First-principles data

With r2SCAN meta-GGA, we obtain for WReB4 (Pmma) (wavelength: 633, thickness: 10) a yellowness (b*) of 2, a chroma C* of 2, a solar absorptance αs (flat surface) of 50 %, a light transmittance τv of a layer of thickness 10 nm under daylight illumination of 27 %, an energy width of the hyperbolic regime of 0.00 eV and an absolute reflectance anisotropy between polarizations at 633 nm of 20 points.
With r2SCAN meta-GGA, we obtain for AgTe2 (P-3m1) (wavelength: 1240, thickness: 10) a yellowness (b*) of 0.0, a chroma C* of 1, a solar absorptance αs (flat surface) of 16 %, a light transmittance τv of a layer of thickness 10 nm under daylight illumination of 30 %, an energy width of the hyperbolic regime of 0.00 eV and an absolute reflectance anisotropy between polarizations at 1240 nm of 4 points.
Calculations on Sc6ZrTe9 (P-31m) (wavelength: 633, thickness: 10) with r2SCAN meta-GGA yield a yellowness (b*) of -8, a chroma C* of 9, a solar absorptance αs (flat surface) of 64 %, a light transmittance τv of a layer of thickness 10 nm under daylight illumination of 53 %, an energy width of the hyperbolic regime of 0.00 eV and an absolute reflectance anisotropy between polarizations at 633 nm of 7 points.
Calculations on Al2WCN2 (P3m1) (wavelength: 555, thickness: 200) with DFT (PBEsol) yield a yellowness (b*) of -9, a chroma C* of 9, a solar absorptance αs (flat surface) of 61 %, a light transmittance τv of a layer of thickness 200 nm under daylight illumination of 6 %, an energy width of the hyperbolic regime of 0.67 eV and an absolute reflectance anisotropy between polarizations at 555 nm of 15 points.
Calculations on Sr4Pt6O19 (I23) (wavelength: 633, thickness: 10) with DFT (PBEsol) yield a yellowness (b*) of -9, a chroma C* of 14, a solar absorptance αs (flat surface) of 76 %, a light transmittance τv of a layer of thickness 10 nm under daylight illumination of 76 %, an energy width of the hyperbolic regime of 0.00 eV and an absolute reflectance anisotropy between polarizations at 633 nm of 0 points.
Calculations on Co2Ti10N5TeI2 (P-4m2) (wavelength: 555, thickness: 200) with r2SCAN meta-GGA yield a yellowness (b*) of 4, a chroma C* of 6, a solar absorptance αs (flat surface) of 54 %, a light transmittance τv of a layer of thickness 200 nm under daylight illumination of 0.00 %, an energy width of the hyperbolic regime of 0.00 eV and an absolute reflectance anisotropy between polarizations at 555 nm of 0 points.
With DFT (PBEsol), we obtain for TaNb2N4 (P4/mmm) (wavelength: 633, thickness: 10) a yellowness (b*) of 8, a chroma C* of 13, a solar absorptance αs (flat surface) of 37 %, a light transmittance τv of a layer of thickness 10 nm under daylight illumination of 26 %, an energy width of the hyperbolic regime of 0.00 eV and an absolute reflectance anisotropy between polarizations at 633 nm of 13 points.
With r2SCAN meta-GGA, we obtain for CoTi4N3 (P63/mmc) (wavelength: 555, thickness: 200) a yellowness (b*) of 6, a chroma C* of 7, a solar absorptance αs (flat surface) of 39 %, a light transmittance τv of a layer of thickness 200 nm under daylight illumination of 0.00 %, an energy width of the hyperbolic regime of 0.00 eV and an absolute reflectance anisotropy between polarizations at 555 nm of 8 points.
With r2SCAN meta-GGA, we obtain for Sc3SeS3 (Cm) (wavelength: 1000, thickness: 10) a yellowness (b*) of -11, a chroma C* of 11, a solar absorptance αs (flat surface) of 74 %, a light transmittance τv of a layer of thickness 10 nm under daylight illumination of 80 %, an energy width of the hyperbolic regime of 0.18 eV and an absolute reflectance anisotropy between polarizations at 1000 nm of 10 points.
Calculations on U2Mo2C3 (C2/m) (wavelength: 633, thickness: 10) with DFT (PBEsol) yield a yellowness (b*) of 4, a chroma C* of 4, a solar absorptance αs (flat surface) of 41 %, a light transmittance τv of a layer of thickness 10 nm under daylight illumination of 19 %, an energy width of the hyperbolic regime of 0.00 eV and an absolute reflectance anisotropy between polarizations at 633 nm of 12 points.
Calculations on MnHg2In4Pb2 (P2/m) (wavelength: 633, thickness: 10) with r2SCAN meta-GGA yield a yellowness (b*) of 2, a chroma C* of 2, a solar absorptance αs (flat surface) of 23 %, a light transmittance τv of a layer of thickness 10 nm under daylight illumination of 20 %, an energy width of the hyperbolic regime of 0.00 eV and an absolute reflectance anisotropy between polarizations at 633 nm of 4 points.
With DFT (PBEsol), we obtain for Sr8Ni7H24 (Pm-3m) (wavelength: 555, thickness: 200) a yellowness (b*) of -12, a chroma C* of 14, a solar absorptance αs (flat surface) of 51 %, a light transmittance τv of a layer of thickness 200 nm under daylight illumination of 2 %, an energy width of the hyperbolic regime of 0.00 eV and an absolute reflectance anisotropy between polarizations at 555 nm of 0 points.
Calculations on Hg9Sc2Ge4F24 (P-3) with r2SCAN+D4 yield a yellowness (b*) of 6, a smallest principal plasma frequency ħω_p of 0.00 eV, a second-highest principal plasma energy divided by the highest of 1, a solar absorptance αs (flat surface) of 38 %, a localized surface plasmon resonance quality factor −ε1/ε2 at 633 nm of 3.99 and a reflectance (633 nm) of 61 %.
Calculations on La8Ac3TlPo12 (P-3m1) (wavelength: 633, thickness: 10) with r2SCAN meta-GGA yield a yellowness (b*) of -14, a chroma C* of 17, a solar absorptance αs (flat surface) of 61 %, a light transmittance τv of a layer of thickness 10 nm under daylight illumination of 77 %, an energy width of the hyperbolic regime of 0.00 eV and an absolute reflectance anisotropy between polarizations at 633 nm of 2 points.
Calculations on La3ZnN2 (P63/mmc) (wavelength: 633, thickness: 10) with r2SCAN meta-GGA yield a yellowness (b*) of -5, a chroma C* of 5, a solar absorptance αs (flat surface) of 58 %, a light transmittance τv of a layer of thickness 10 nm under daylight illumination of 54 %, an energy width of the hyperbolic regime of 0.00 eV and an absolute reflectance anisotropy between polarizations at 633 nm of 1 points.
With r2SCAN meta-GGA, we obtain for La4Al3I6 (P-31m) (wavelength: 555, thickness: 200) a yellowness (b*) of 4, a chroma C* of 10, a solar absorptance αs (flat surface) of 73 %, a light transmittance τv of a layer of thickness 200 nm under daylight illumination of 1 %, an energy width of the hyperbolic regime of 0.04 eV and an absolute reflectance anisotropy between polarizations at 555 nm of 4 points.
With DFT (PBEsol), we obtain for ordered Au2Ga0.4Al6.6N7 (P3m1) (wavelength: 555, thickness: 200) a yellowness (b*) of -3, a chroma C* of 4, a solar absorptance αs (flat surface) of 66 %, a light transmittance τv of a layer of thickness 200 nm under daylight illumination of 6 %, an energy width of the hyperbolic regime of 0.44 eV and an absolute reflectance anisotropy between polarizations at 555 nm of 0 points.
With r2SCAN meta-GGA, we obtain for CdBi2O (Pmna) (wavelength: 1550, thickness: 10) a yellowness (b*) of -1, a chroma C* of 1, a solar absorptance αs (flat surface) of 27 %, a light transmittance τv of a layer of thickness 10 nm under daylight illumination of 19 %, an energy width of the hyperbolic regime of 0.00 eV and an absolute reflectance anisotropy between polarizations at 1550 nm of 20 points.
Calculations on Li5Be12Al12 (I-43m) (wavelength: 1240, thickness: 10) with r2SCAN meta-GGA yield a yellowness (b*) of -3, a chroma C* of 3, a solar absorptance αs (flat surface) of 34 %, a light transmittance τv of a layer of thickness 10 nm under daylight illumination of 9 %, an energy width of the hyperbolic regime of 0.00 eV and an absolute reflectance anisotropy between polarizations at 1240 nm of 0 points.
With r2SCAN meta-GGA, we obtain for AuZn2 (Pnma) (wavelength: 633, thickness: 10) a yellowness (b*) of -1, a chroma C* of 7, a solar absorptance αs (flat surface) of 23 %, a light transmittance τv of a layer of thickness 10 nm under daylight illumination of 27 %, an energy width of the hyperbolic regime of 0.00 eV and an absolute reflectance anisotropy between polarizations at 633 nm of 7 points.
With r2SCAN meta-GGA, we obtain for La3CuNi2O9 (P-3c1) (wavelength: 633, thickness: 10) a yellowness (b*) of 12, a chroma C* of 12, a solar absorptance αs (flat surface) of 66 %, a light transmittance τv of a layer of thickness 10 nm under daylight illumination of 49 %, an energy width of the hyperbolic regime of 0.00 eV and an absolute reflectance anisotropy between polarizations at 633 nm of 2 points.
Calculations on TiB4 (Immm) (wavelength: 350, thickness: 10) with DFT (PBEsol) yield a yellowness (b*) of 2, a chroma C* of 2, a solar absorptance αs (flat surface) of 46 %, a light transmittance τv of a layer of thickness 10 nm under daylight illumination of 24 %, an energy width of the hyperbolic regime of 0.00 eV and an absolute reflectance anisotropy between polarizations at 350 nm of 16 points.
With r2SCAN meta-GGA, we obtain for Ac3Os (R-3c) (wavelength: 633, thickness: 10) a yellowness (b*) of -1, a chroma C* of 2, a solar absorptance αs (flat surface) of 43 %, a light transmittance τv of a layer of thickness 10 nm under daylight illumination of 23 %, an energy width of the hyperbolic regime of 0.00 eV and an absolute reflectance anisotropy between polarizations at 633 nm of 5 points.
With DFT (PBEsol), we obtain for RhPdBe2 (Fm-3m) (wavelength: 633, thickness: 10) a yellowness (b*) of 3, a chroma C* of 3, a solar absorptance αs (flat surface) of 38 %, a light transmittance τv of a layer of thickness 10 nm under daylight illumination of 26 %, an energy width of the hyperbolic regime of 0.00 eV and an absolute reflectance anisotropy between polarizations at 633 nm of 0 points.
Calculations on La2Ge3Te5Se5 (Pmn21) (wavelength: 633, thickness: 10) with r2SCAN meta-GGA yield a yellowness (b*) of -6, a chroma C* of 7, a solar absorptance αs (flat surface) of 51 %, a light transmittance τv of a layer of thickness 10 nm under daylight illumination of 52 %, an energy width of the hyperbolic regime of 1.40 eV and an absolute reflectance anisotropy between polarizations at 633 nm of 16 points.
With r2SCAN meta-GGA, we obtain for LaTiN2 (Pnma) (wavelength: 5000, thickness: 10) a yellowness (b*) of -1, a chroma C* of 2, a solar absorptance αs (flat surface) of 63 %, a light transmittance τv of a layer of thickness 10 nm under daylight illumination of 56 %, an energy width of the hyperbolic regime of 0.00 eV and an absolute reflectance anisotropy between polarizations at 5000 nm of 16 points.
With r2SCAN meta-GGA, we obtain for Y6FeSb2 (P-62m) (wavelength: 555, thickness: 10) a yellowness (b*) of 6, a chroma C* of 6, a solar absorptance αs (flat surface) of 52 %, a light transmittance τv of a layer of thickness 10 nm under daylight illumination of 38 %, an energy width of the hyperbolic regime of 0.00 eV and an absolute reflectance anisotropy between polarizations at 555 nm of 5 points.
With r2SCAN meta-GGA, we obtain for Li5Cu12Al12 (I-43m) (wavelength: 1240, thickness: 10) a yellowness (b*) of 3, a chroma C* of 7, a solar absorptance αs (flat surface) of 23 %, a light transmittance τv of a layer of thickness 10 nm under daylight illumination of 26 %, an energy width of the hyperbolic regime of 0.00 eV and an absolute reflectance anisotropy between polarizations at 1240 nm of 0 points.
With DFT (PBEsol), we obtain for LuCu (Pm-3m) (wavelength: 555, thickness: 10) a yellowness (b*) of 5, a chroma C* of 12, a solar absorptance αs (flat surface) of 36 %, a light transmittance τv of a layer of thickness 10 nm under daylight illumination of 48 %, an energy width of the hyperbolic regime of 0.00 eV and an absolute reflectance anisotropy between polarizations at 555 nm of 0 points.
Calculations on Ag3Ge15O26 (Pm) (wavelength: 555, thickness: 200) with r2SCAN meta-GGA yield a yellowness (b*) of 2, a chroma C* of 7, a solar absorptance αs (flat surface) of 73 %, a light transmittance τv of a layer of thickness 200 nm under daylight illumination of 4 %, an energy width of the hyperbolic regime of 0.26 eV and an absolute reflectance anisotropy between polarizations at 555 nm of 12 points.
Calculations on Ba4Rh6O19 (I23) (wavelength: 633, thickness: 10) with r2SCAN meta-GGA yield a yellowness (b*) of 3, a chroma C* of 4, a solar absorptance αs (flat surface) of 68 %, a light transmittance τv of a layer of thickness 10 nm under daylight illumination of 69 %, an energy width of the hyperbolic regime of 0.00 eV and an absolute reflectance anisotropy between polarizations at 633 nm of 0 points.
Calculations on YTe3 (yttrium tritelluride) (P21/m) (wavelength: 795, thickness: 10) with r2SCAN+rVV10 yield a yellowness (b*) of -2, a chroma C* of 2, a solar absorptance αs (flat surface) of 63 %, a light transmittance τv of a layer of thickness 10 nm under daylight illumination of 48 %, an energy width of the hyperbolic regime of 0.04 eV and an absolute reflectance anisotropy between polarizations at 795 nm of 35 points.